Computed values

When rhombohedral Fe2Co2Ni in R3m, rhombohedral is calculated with DFT (PBEsol), the a-axis length is 2.465 Å, the c-axis lattice parameter is 30.53 Å, the calculated density is 8.939 g/cm3, the average nearest-neighbor distance is 2.446 Å, the shortest Ni–neighbor distance in the first coordination shell is 2.465 Å and the d_max from Ni to its first coordination shell is 2.477 Å. We ran rev-vdW-DF2 on orthorhombic AlB2P3 in Cmcm, orthorhombic (at 2 gigapascals) and found that its a-axis length is 3.368 Å, its lattice constant b is 18.40 Å, its c-axis lattice parameter is 6.310 Å, its calculated density is 2.404 g/cm3, its average nearest-neighbor distance is 1.930 Å and its shortest Al–neighbor distance in the first coordination shell is 2.206 Å. Experiment gives unstrained TaC (fcc, Fm-3m) a density of 14.48 g/cm³. Experiment gives unstrained TaC (rock-salt (B1), Fm-3m) a = 4.455 Å (most probable value of several determinations). When rock-salt TaC in Fm-3m (+0.75% uniaxial strain along [111]) is calculated with DFT (PBEsol), the a-axis length is 4.448 Å, the calculated density is 14.56 g/cm3, the average nearest-neighbor distance is 2.224 Å, the shortest C–neighbor distance in the first coordination shell is 2.224 Å, the d_max from C to its first coordination shell is 2.224 Å and the mean transverse strain ε_trans is -0.217 %. We ran DFT (r2SCAN) on cubic Pt3Ge in Fm-3m, cubic (at 15 gigapascals) and found that its a-axis length is 6.154 Å, its calculated density is 18.75 g/cm3, its average nearest-neighbor distance is 2.665 Å and its mean distance between the platinum site and the 8 closest atoms is 2.665 Å. We ran DFT (PBEsol) on trigonal WMoC in P3m1, trigonal and found that its a-axis length is 3.032 Å, its c-axis lattice parameter is 4.635 Å, its calculated density is 13.13 g/cm3 and its average nearest-neighbor distance is 2.105 Å. When cubic NaLiSiH6 in F-43m, cubic (uniaxially strained by -0.5% along [111]) is calculated with DFT (PBE), the a-axis length is 7.050 Å, the calculated density is 1.214 g/cm3, the average nearest-neighbor distance is 1.738 Å, the shortest Li–neighbor distance in the first coordination shell is 1.918 Å, the d_max from Li to its first coordination shell is 1.923 Å and the mean transverse strain ε_trans is 0.105 %. When orthorhombic TaNb2Ru9 in Cmmm, orthorhombic (-0.8% equibiaxial strain in (100)) is calculated with DFT (r2SCAN), the a-axis length is 5.511 Å, the lattice constant b is 16.31 Å, the c-axis lattice parameter is 3.846 Å, the calculated density is 12.26 g/cm3, the average nearest-neighbor distance is 2.717 Å and the shortest Nb–neighbor distance in the first coordination shell is 2.716 Å. We ran PBE+U on orthorhombic KPbVO4 in Pnma, orthorhombic and found that its a-axis length is 7.906 Å, its lattice constant b is 5.877 Å and its c-axis lattice parameter is 10.43 Å. We ran DFT (PBE) on monoclinic In3PAsBi in Pm, monoclinic (-0.8% equibiaxial strain in (001)) and found that its a-axis length is 7.714 Å, its lattice constant b is 4.419 Å, its c-axis lattice parameter is 11.05 Å, its calculated density is 5.812 g/cm3, its average nearest-neighbor distance is 2.673 Å and its shortest Bi–neighbor distance in the first coordination shell is 2.857 Å. When tetragonal BaSnO2S in P4/mmm, tetragonal is calculated with DFT (PBEsol), the a-axis length is 4.233 Å, the c-axis lattice parameter is 4.974 Å, the calculated density is 5.965 g/cm3 and the average nearest-neighbor distance is 2.366 Å. We ran DFT (PBE) on hexagonal Ho3Ni2B3C3 in P63/m, hexagonal and found that its a-axis length is 8.214 Å and its c-axis lattice parameter is 4.902 Å. We ran PBE+D3(BJ) on orthorhombic ordered TaW0.5Mo0.5S4 in Pmm2, orthorhombic and found that its a-axis length is 3.233 Å, its lattice constant b is 11.96 Å, its c-axis lattice parameter is 5.608 Å, its calculated density is 6.877 g/cm3, its average nearest-neighbor distance is 2.421 Å and its shortest Ta–neighbor distance in the first coordination shell is 2.441 Å. Experimentally, TiN (Fm-3m) at ambient pressure has a = 4.23 Å. Experimentally, TiN (face-centred cubic, Fm-3m) at ambient pressure has a density of 5.43 g/cm³. We ran DFT (PBE) on TiN (at 10 gigapascals) and found that its a-axis length is 4.204 Å, its calculated density is 5.531 g/cm3 and its average nearest-neighbor distance is 2.102 Å. When tetragonal TlInClBr in P4mm, tetragonal is calculated with DFT (PBEsol), the a-axis length is 3.825 Å, the c-axis lattice parameter is 7.639 Å, the calculated density is 6.457 g/cm3 and the average nearest-neighbor distance is 3.277 Å. When HfSnO4 in Cmmm is calculated with DFT (PBEsol), the a-axis length is 6.774 Å, the lattice constant b is 6.825 Å, the c-axis lattice parameter is 3.195 Å, the calculated density is 8.122 g/cm3, the average nearest-neighbor distance is 2.073 Å and the shortest Hf–neighbor distance in the first coordination shell is 2.068 Å. We ran DFT (PBEsol) on monoclinic ordered Ge0.5Si0.5O2 in P21/c, monoclinic and found that its a-axis length is 4.588 Å, its lattice constant b is 4.571 Å, its c-axis lattice parameter is 4.590 Å, its calculated density is 5.686 g/cm3, its average nearest-neighbor distance is 1.816 Å and its cell angle beta (conventional cell) is 92.11 °. We ran DFT (PBE) on orthorhombic La2YTaO7 in Cmmm, orthorhombic and found that its a-axis length is 7.576 Å, its lattice constant b is 11.07 Å, its c-axis lattice parameter is 3.928 Å, its calculated density is 6.653 g/cm3 and its average nearest-neighbor distance is 2.163 Å. We ran DFT (PBE) on Li3PS4 in I-42m and found that its a-axis length is 5.582 Å, its c-axis lattice parameter is 10.20 Å, its calculated density is 1.882 g/cm3, its average nearest-neighbor distance is 2.214 Å, its shortest Li–neighbor distance in the first coordination shell is 2.411 Å and its d_max from Li to its first coordination shell is 2.556 Å. When rhombohedral LiAgNb2O6 in R3, rhombohedral (+3.6% equibiaxial strain in (0001)) is calculated with DFT (PBE), the a-axis length is 5.543 Å, the c-axis lattice parameter is 14.99 Å, the calculated density is 4.953 g/cm3, the average nearest-neighbor distance is 2.006 Å, the shortest O–neighbor distance in the first coordination shell is 1.911 Å and the d_max from O to its first coordination shell is 1.914 Å. When Li2TaNbO6 in R3 (at 4.5 GPa) is calculated with DFT (PBEsol), the a-axis length is 5.074 Å, the c-axis lattice parameter is 13.68 Å, the calculated density is 6.270 g/cm3, the average nearest-neighbor distance is 1.918 Å, the shortest Ta–neighbor distance in the first coordination shell is 1.903 Å and the d_max from Ta to its first coordination shell is 2.065 Å. As measured, Ni2Ge (P63/mmc) has a = 3.95, c = 5.04 Å (NiAs type, composition may deviate from nominal). We ran DFT (PBEsol) on hexagonal Ni2Ge in P63/mmc, hexagonal and found that its a-axis length is 3.977 Å, its c-axis lattice parameter is 5.018 Å, its calculated density is 9.183 g/cm3 and its average nearest-neighbor distance is 2.367 Å. We ran DFT (PBE) on MnFe2Co in C2/m (-1.2% uniaxial strain along [100]) and found that its a-axis length is 8.422 Å, its lattice constant b is 4.014 Å, its c-axis lattice parameter is 5.687 Å, its calculated density is 8.256 g/cm3, its average nearest-neighbor distance is 2.432 Å and its shortest Mn–neighbor distance in the first coordination shell is 2.427 Å. When rhombohedral ordered Ga0.5Al0.5As0.5Sb0.5 in R3m, rhombohedral (+1% equibiaxial strain in (0001)) is calculated with DFT (PBE), the a-axis length is 4.265 Å, the c-axis lattice parameter is 20.66 Å, the calculated density is 4.490 g/cm3, the average nearest-neighbor distance is 2.557 Å, the shortest Sb–neighbor distance in the first coordination shell is 2.642 Å and the d_max from Sb to its first coordination shell is 2.691 Å. We ran DFT (r2SCAN) on trigonal Cd4Zn2S3Se3 in P-3m1, trigonal and found that its a-axis length is 3.841 Å, its c-axis lattice parameter is 19.03 Å, its calculated density is 6.240 g/cm3 and its average nearest-neighbor distance is 2.709 Å.